Simulation summary

Formula & Case & Functional & Remark & Initial mean ICOHP of intact Sr–O backbonds, surface Sr later bonded to 1 added Cl [eV] & Post-modification mean ICOHP of surviving back bonds to O at surface Sr bonded to 1 added Cl [eV] \\
\hline
a rearranged form of hydroxylated tetragonal SrTiO3(001), SrO-ended, with OH that bridge two Sr and lattice OH, after adsorbing 6.6 HCl per nm² & 1.21 nm² cell & r2SCAN+rVV10 & a rebuilt layer, which a real surface needn't reach; from a provisional projection & -0.74 & -0.63 \\